Al2ZrO5 (C2/c) by r2SCAN -> formation energy -3.33 eV/atom